{"compound": "NaBeAs", "space_group": "P4/nmm", "method": "HSE06", "calculated smallest direct band-gap energy Eg,dir [eV]": 2.03, "calculated E_gap with SO coupling [eV]": 1.86}
{"compound": "Sc2S (0001) surface", "space_group": "R-3m", "method": "r2SCAN+rVV10", "surface energy γ [J/m^2]": 1.45}
{"compound": "Ag11CrV12F72", "space_group": "C2/m", "method": "r2SCAN", "remark": "the magnetic order is undecided", "maximum atomic magnetic moment μ_max [Bohr magnetons]": 2.38, "saturation magnetic polarisation Js [T]": 0.04}
{"compound": "Zr3AsTe3", "space_group": "Cm", "method": "r2SCAN+rVV10", "mass per unit volume [g/cc]": 6.62, "energy relative to competing phases [meV/atom]": 79, "atomisation energy per atom [eV/atom]": 5.15, "density of states at the Fermi energy [per eV per atom]": 0.45}